First-principles data

| Compound | Space group | System | Method | Remark | Result |
|---|---|---|---|---|---|
| ordered Mg0.5Zn0.5O | #26 | Br replacing O (BrO), ordered alloy, Wyckoff position 2a, neighbors: 2 Mg + 2 Zn, mean distance 1.98 Å, optimal growth conditions for incorporation on this site, element-referenced chemical potentials Br: -1.57 eV, O: -3.28 eV | r2SCAN with HSE06 band edges | the host itself is unstable; the chemical potentials are unsure; not converged with the cell's size; not checked against measurements | formation energy with Fermi level at valence band top (charge +1) -1.45 eV; formation energy with Fermi level in mid gap 0.48 eV |
| reaction HCOOH* → HCO* + OH* on Rh(111) precovered with 1.9 (MeCp) per nm² | - | supercell area of 1.57 nm² | rev-vdW-DF2 | this method missed its lab check on clean surfaces' barriers; any barrier to entering the layer is left out | energy of the transition state relative to the gas-phase reactant -0.28 eV |
| otherwise clean AlSb(110) surface | - | reaction C(CH3)3* → H* + CH2C(CH3)2(g) (β-hydride elimination; the group's β H atom goes to a surface Sb atom that is bonded to its site) at two bonded surface atoms (Al-C(CH3)3 and bare Sb), 1.61 nm² supercell | r2SCAN+rVV10 | - | H-Sb distance at the transition state (a bond that the reaction forms) 1.78 Å; C-H distance at the transition state (a bond that the reaction breaks) 1.92 Å; Al-C distance at the transition state (a bond that the reaction breaks, shorter of two) 2.08 Å; Al-C distance at the transition state (a bond that the reaction breaks, longer of two) 2.85 Å; lower bound on the transition state's imaginary frequency 766 cm-1 |
| ZnInGaO4 (zinc indium gallium oxide) | #160 | vanadium replacing Zn, modeled as ordered, q = +3 defects at 1E20/cm³, no phonon scattering by electrons or holes | r2SCAN + T-matrix and Boltzmann transport | this method missed its lab check on dopants that give free carriers; the real, disordered material conducts heat much less well | mean phonon-defect scattering rate from the mass change alone (1.5 THz) 0.027 ns⁻¹ |
| Al(CH3CH(CH2)CH3)2(CH3O) adsorbed on Al-terminated D023-ZrAl3(110) | - | - | detailed balance with unit sticking on r2SCAN+rVV10//rev-vdW-DF2 | the same calculation in rev-vdW-DF2 missed its lab check on binding energies; some starts fell apart, so it may be short-lived | log10 of the desorption rate constant in s⁻¹ (200 °C) -5.5; log10 of the desorption rate constant in s⁻¹ (300 °C) -1.1; log10 of the desorption rate constant in s⁻¹ (400 °C) 1.9 |
| gaseous GeH3(OMe) | - | name: methoxygermane | G0W0@ωB97X-D3(BJ)//ωB97X-D3(BJ) | not checked against measurements | binding energy of occupied level 7 (counted from the highest, with levels of like energy grouped) 22.4 eV; binding energy of occupied level 8 (counted from the highest, with levels of like energy grouped) 30.7 eV |
| interstitial H near the interface of Si3N4 on Si(111) | - | 1.3 Å into the amorphous Si3N4 from interface 2, bonded to 1 N at charge +1, bonded to 1 N at charge -1 | DFT-HSE06 | one site in one model; its rebonding leaves an atom further out short of a bond; the H stays a proton, with its electrons on the stack's own atoms; not converged with the cell's size; this method missed its lab check | mass-weighted displacement ΔQ between the charge states (0/-1) 2.2 amu^½ Å |
| aqueous cleavage of the Ge-O bond of Ge(GeH3)(OH)2-OGeH3 (a cluster model of germanium's native oxide) by H2O2 (keeping its O-O bond) | - | extra explicit waters: 3, etchant: 1 M, mechanism: associative | r2SCAN-D4/SMD//B3LYP-D4 | this method missed its lab check | Gibbs energy barrier at 25 °C (largest rise from the reactants or any minimum reached first) 59.9 kJ/mol; log10 of the Eyring rate per bond in s⁻¹ (25 °C, 1 mol/L of etchant) 2.3 |
| Si on C's site near the interface of Al2O3 on 4H-SiC(0001) | - | 5.8 Å into the 4H-SiC from interface 2, the C face, (000-1), of 4H-SiC against Al2O3, at a site bonded to 4 Si | DFT-HSE06 | one site in one model; this method missed its lab check | transition level above valence band of 4H-SiC (+1/0) 0.32 eV; transition level below conduction band of 4H-SiC (+1/0) 2.81 eV; transition level above valence band of amorphous Al2O3 (+1/0) 2.89 eV; transition level below conduction band of amorphous Al2O3 (+1/0) 2.55 eV |
| SiH3N(CH3)2 on Si-terminated C54 TiSi2(111) with a preadsorbed chlorine density of 10.3 × 10¹⁴ atoms/cm² | - | supercell area of 1.36 nm² | RPBE//rev-vdW-DF2 | the same calculation in rev-vdW-DF2 missed its lab check on clean surfaces; the surface itself rearranges; the layer rearranges into a lower form than its reference; it may split as it lands; an adsorbed state may be short-lived; the layer has a lower arrangement that the search missed; may include a further rebuilding of the surface; it binds differently on the clean surface | change in adsorption energy from the clean surface (positive if weaker) 0.53 eV |
| 2H-AlN | - | Ta replacing Al (TaAl), total magnetization (μB): 0 for q = +2, 1 for q = +1 | DD-r2SCAN | from an extrapolated curve; such barriers missed their lab check, and real ones can be far lower | classical capture barrier from the configuration-coordinate curves (electron capture at charge +2) 1.47 eV |
| β-Ga2O3 | - | Cd replacing Ga (CdGa), charge +1, spin 1, on the Ga site with 6 O at a mean 2.00 Å, about Cs symmetry, nucleus: O with 3 Ga at 1.88 to 2.04 Å and 1 Cd at 2.20 Å, 2.78 Å from the atom with the most spin, mean of 2 alike | DFT-HSE06 | - | isotropic ¹⁷O hyperfine coupling a -9.27 MHz; axial ¹⁷O hyperfine coupling b (A∥ = a + 2b) -9.16 MHz; quadrupole coupling eQVzz/h of ¹⁷O -2.11 MHz; field-gradient asymmetry η 0.16; net spin on the atom (in its Voronoi cell) 0.105 electrons; net s spin on the atom (in its PAW sphere) 0.003 electrons |
| amorphous In-Ga-O with In:Ga = 3:1 | - | O atom (bonded to 3 In and 1 Ga; 2.90 Å from the defect) at an O vacancy holding one H (charge +1; as H on metal; the missing O was bonded to 2 In and 2 Ga; nearest metals Ga at 1.9 Å, In at 2.3 Å, Ga at 2.4 Å, In at 2.5 Å and Ga at 3.4 Å) | LAK on r2SCAN geometries | such values missed their lab check; a learned potential made the glass; the structure isn't a minimum in HSE06; includes a lasting rearrangement of the glass | quadrupole coupling C_Q of ¹⁷O 2.92 MHz |
| the reaction CH4* → CH3* + H* on Al/Rh-terminated RhAl(110) precovered with 7.9 CH3 per nm² | - | 1.01 nm² cell | harmonic transition-state theory on optB88-vdW//rev-vdW-DF2 | the same calculation in rev-vdW-DF2 missed its lab check on clean surfaces' barriers | log10 of the forward rate constant in s⁻¹ (200 °C) -10.7; log10 of the forward rate constant in s⁻¹ (300 °C) -7.2; log10 of the forward rate constant in s⁻¹ (400 °C) -4.7; log10 of the backward rate constant in s⁻¹ (300 °C, per site at unit coverages) 10.5; log10 of the reaction probability per collision from the gas (300 °C, if the layer doesn't block it) -18.4 |
| unbroken Si–N bond near the interface of nitrided SiO2 on (001) silicon | - | 1.5 Å into the amorphous SiO2 from interface 1, total charge 0, reaction: Si-N + HCl → Si-Cl + H-N | r2SCAN+rVV10 + transition-state theory with a kT/h prefactor | one path at one site in one model; may include a change elsewhere in the stack; not checked against measurements | log10 of the zero-point-corrected forward rate per second (at 125 °C) -21.8; log10 of the zero-point-corrected forward rate per second (at 400 °C) -7.4; log10 of the zero-point-corrected reverse rate per second (at 125 °C) -14.0; log10 of the zero-point-corrected reverse rate per second (at 400 °C) -2.8 |
| bare (110)-oriented Mo | - | band of the in-plane vibration of H bonded to three Mo (mixed with the up-and-down vibration of H bonded to three Mo; the 3rd highest in wavenumber of 3 such; one mode per cell) at the reacting site after the step SiH2* → SiH* + H* (earlier: SiH4 dissociates at its bond to H, then the fragment gives H to the face), 1.1 nm² surface cell | r2SCAN+rVV10 | such values missed their lab check in r2SCAN+rVV10; the product may have lower forms | harmonic wavenumber 803 cm-1; harmonic wavenumber with D in place of H 568 cm-1 |
| the reaction Cu(hfac)(cod)(g) + 2 Al(C2H5)3(g) → CuAl(s) + Al(C2H5)2(hfac)(g) + cod(g) + 2 C2H4(g) + 2 C2H6(g) | - | cod: 1,5-cyclooctadiene, hfac: hexafluoroacetylacetonate | ωB97M(2) with measured sublimation enthalpies and rev-vdW-DF2's formation energy of the solid | the same calculation in ωB97M-V missed its lab check | reaction enthalpy at 298 K -1.76 eV |
| gaseous WBr4 | - | name: tungsten tetrabromide | binary-encounter-Bethe (BEB) theory on G0W0 levels//ωB97X-D3(BJ) | not checked against measurements | peak total electron-impact ionization cross section 22.3 Å²; electron energy at the peak of the ionization cross section 62 eV |
| Zn-for-Se substitution in a freestanding 2H-phase WSe2 monolayer | - | - | dielectric-dependent range-separated hybrid r2SCAN | such values missed their lab check | transition level above valence band (-1/-2) 2.73 eV; transition level below conduction band (-1/-2) -0.15 eV; transition level relative to the vacuum level (-1/-2) -3.04 eV |
| Mg3CdTe4 | P-43m | Sc on Cd's site, an ordered alloy | DD-RSH-CAM | a further charge may be stable; this method missed its lab check | highest stable charge 1 e; lowest stable charge 0.00 e |
| V_O–2H complex near the Si4O5N2/Si(001) interface | - | 0.6 Å deep in a-Si4O5N2, measured from interface 1 | DFT-r2SCAN | one site in one model; not checked against measurements | binding energy (positive if bound) relative to 2 separate atoms of interstitial H 4.3 Å into the amorphous Si4O5N2 (Fermi level at the VBM of Si) 3.62 eV; binding energy (positive if bound) relative to 2 separate atoms of interstitial H 4.3 Å into the amorphous Si4O5N2 (Fermi level at mid-gap of Si) 4.20 eV; binding energy (positive if bound) relative to 2 separate atoms of interstitial H 4.3 Å into the amorphous Si4O5N2 (Fermi level at the CBM of Si) 3.44 eV |
| TaAs (tantalum arsenide) | #109 | freestanding (001) thin film (t = 0.59 nm), 4-atomic-layer slab with different top and bottom surfaces, ordered adsorption of N at 8.4 atoms nm⁻² on the Ta-terminated top, at 300 K, in-plane transport along the better-conducting <100> direction, site-projected within atomic spheres | DFT-r2SCAN | - | share of the ballistic conductance (on the adsorbed N) 13.8 %; share of the ballistic conductance (layer 1 from the top, Ta) 23.0 %; share of the ballistic conductance (layer 2 from the top, As) 12.1 %; share of the ballistic conductance (layer 3 from the top, Ta) 33.4 %; share of the ballistic conductance (layer 4 from the top, As) 17.7 % |
| N dangling bond (two Si back-bonds) with Se at the N site, near the polar-face Si3N4/Al0.25Ga0.75N interface | - | 3.3 Å into a-Si3N4 from interface 1, where Si3N4 meets the metal-polar (0001) face of Al0.25Ga0.75N | TASK | one site in one model; one charge is only metastable; the glass itself may hold the carrier; the carrier is trapped on other atoms nearby; the same calculation in HSE06 missed its lab check | transition level above valence band of Al0.25Ga0.75N (+1/0) 0.43 eV |
| baddeleyite (ZrO2) | - | complex formed by Al replacing Zr and Ge replacing Zr (AlZr–GeZr), in the q = -1 charge state | DFT-r2SCAN | such values missed their lab check, which had only other elements | initial-state Zr 3d binding-energy shift from the perfect crystal (one atom 3.0 Å from the defect's centre) -0.38 eV; initial-state Zr 3d binding-energy shift from the perfect crystal (one atom 3.9 Å from the defect's centre) -0.41 eV; initial-state Zr 3d binding-energy shift from the perfect crystal (one atom 4.1 Å from the defect's centre) -0.25 eV |